crystal; method; ΔH_f [eV atom⁻¹]
EuGe2-type SrGe2; PBE; -0.50